Simulation summary

Task: estimate the r2SCAN+rVV10 result for the band of the rock of CH3 bonded to N (the 4th highest in wavenumber of 4 such; 3 modes per cell) at the reacting site after the step Hf-O-H* + SiH(NMe2)3 → Hf-O-SiH(NMe2)2* + HNMe2 (earlier: HfCl4 binds at O-H and loses Cl as HCl, then H2O replaces the grafted group's Cl with OH, releasing HCl (three times)) on α-cristobalite SiO2(101) with 4.9 single silanols per nm² (1.6 nm² cell) (remark: not checked against measurements; the product may have lower forms).
Answer: I<sub>IR</sub> per cell (E ⊥ surface) 2.0 km/mol

Q: What does DFT (PBEsol) give for the band of the umbrella of SiH3 bonded to Ge (one mode per cell) at the reacting site after the step SiH3CH3(g) → SiH3* + CH3* (at the two atoms of one dimer (bare Si and bare Ge)) on (2×1) Si(001) with H termination everywhere else (supercell cross-section 2.4 nm²) (remark: not checked against measurements; the product may have lower forms)?
A: The I<sub>IR</sub> per cell (E ⊥ surface) is 110 km/mol.

Q: What does DFT (PBEsol) give for the band of the bend of CH bonded to two C and two Mo (mixed with the bend of CH bonded to two C and Mo; skeletal bend at CH bonded to two C and two Mo; the highest in wavenumber of 3 such; one mode per cell) at the reacting site after the step aniline → NHPh* + H* (aniline dissociates at a bond to H) on bare (110)-oriented Mo (supercell cross-section 1.1 nm²) (remark: not checked against measurements; the product may have lower forms)?
A: The I<sub>IR</sub> per cell (E ⊥ surface) is 2.2 km/mol.

Q: What does r2SCAN+rVV10 give for the band of the rock of NH2 bonded to Si (the highest in wavenumber of 3 such; one mode per cell) at the reacting site after the step N-H* + Hf(NEtMe)4 → N-Hf(NEtMe)3* + HNEtMe on β-Si3N4(0001) with 6.0 NH2 and 6.0 NH per nm² (1.5 nm² cell) (remark: not checked against measurements; the product may have lower forms)?
A: The I<sub>IR</sub> per cell (E ⊥ surface) is 8.1 km/mol.

Q: What does r2SCAN+rVV10 give for the band of the Mo-O stretch of O bonded to Mo (the higher in wavenumber of 2 such; one mode per cell) at the reacting site after the step S-H* + MoO2Cl2 → S-MoO2Cl* + HCl on ZnS(110) (B3 structure) with a partially dissociated H<sub>2</sub>S layer (1:1 with surface Zn, one-third present as SH + H) (supercell cross-section 1.2 nm²) (remark: not checked against measurements; the product may have lower forms)?
A: The I<sub>IR</sub> per cell (E ⊥ surface) is 70 km/mol.

Q: What does rev-vdW-DF2 give for the band of the Hf-O stretch of OH bonded to two Hf (one mode per cell) at the reacting site before the step O-H* + O-MoO2Cl* → (O)2MoO2* + HCl (earlier: MoO2Cl2 binds at O-H and loses Cl as HCl) on hydroxylated monoclinic HfO2(-111), with 2.3 terminal OH and 2.3 bridging OH per nm² (1.3 nm² cell) (remark: not checked against measurements; other bonds also changed, which the equation doesn't show; less sure, as it couples to atoms that were held)?
A: The I<sub>IR</sub> per cell (E ⊥ surface) is 23 km/mol.

Q: What does r2SCAN+rVV10 give for the band of the antisymmetric C-H stretch of CH3 bonded to Si (4 modes per cell) at the reacting site before the step O-H* + O-SiMe2(NMe2)* → (O)2SiMe2* + HNMe2 (earlier: SiMe2(NMe2)2 binds at O-H and loses NMe2 as HNMe2) on amorphous InGaZnO4 with 6.9 OH per nm² (1.2 nm² cell) (remark: not checked against measurements; one small patch, and a learned potential made the glass)?
A: The I<sub>IR</sub> per cell (E ⊥ surface) is 4.3 km/mol.

Q: What does r2SCAN+rVV10 give for the band of the symmetric Ru-O stretch of O bonded to three Ru (the lower in wavenumber of 2 such; one mode per cell) at the reacting site after the step RuO4 → RuO3* + O* on bare Ru(0001) (1.0 nm² cell) (remark: not checked against measurements; the product may have lower forms)?
A: The I<sub>IR</sub> per cell (E ⊥ surface) is 1.6 km/mol.

Task: estimate the r2SCAN+rVV10 result for the band of the symmetric N-C stretch of CH3 bonded to N (mixed with the motion of the slab's own bonds; 4 modes per cell) at the reacting site after the step C-H* + Hf(NMe2)4 → C-Hf(NMe2)3* + HNMe2 on diamond(111), with one H on each top C atom (0.9 nm² cell) (remark: not checked against measurements; the product may have lower forms; less sure, as it couples to atoms that were held).
Answer: I<sub>IR</sub> per cell (E ⊥ surface) 20 km/mol

Q: What does r2SCAN+rVV10 give for the band of the up-and-down vibration of H bonded to three Ir (one mode per cell) at the reacting site after the step Ru(EtCp)2 → C14H17Ru* + H* (Ru(EtCp)2 dissociates at a C-H bond of an ethyl's CH3) on bare (111)-oriented Ir (supercell cross-section 1.0 nm²) (remark: not checked against measurements; the product may have lower forms)?
A: The I<sub>IR</sub> per cell (E ⊥ surface) is 0.0 km/mol.

Task: estimate the rev-vdW-DF2 result for the band of the rock of CH3 bonded to Si (mixed with the antisymmetric Si-C stretch of CH3 bonded to Si; the 3rd highest in wavenumber of 3 such; one mode per cell) at the reacting site after the step SiMe3(NMe2) → SiMe3* + NMe2* on bare MgO(100) (1.4 nm² cell) (remark: not checked against measurements; the product may have lower forms).
Answer: I<sub>IR</sub> per cell (E ⊥ surface) 0.0 km/mol

Task: estimate the DFT (PBEsol) result for the band of the symmetric C-H stretch of CH3 bonded to N (one mode per cell) at the reacting site after the step SiMe3(NMe2) → SiMe3* + NMe2* on ZrO<sub>2</sub>(-111) (monoclinic, clean surface) (supercell cross-section 1.3 nm²) (remark: not checked against measurements; the product may have lower forms).
Answer: I<sub>IR</sub> per cell (E ⊥ surface) 23 km/mol